Crystal & Symmetry & System & Functional & Result \\
\hline
I2Li4Te & R-3m & (0001) surface plane & r2SCAN+rVV10 & E_vac − E_VBM 6.19 eV \\
Rb2NaAlF6:Cr³⁺ under a pressure of 4 GPa & - & - & embedded-cluster CASCI(3,5) on r2SCAN orbitals & ²E energy 1.966 eV; ⁴T_2 absorption 1.849 eV; Stokes shift of the ⁴T_2 state 0.316 eV; energy of the emitted photon 1.533 eV \\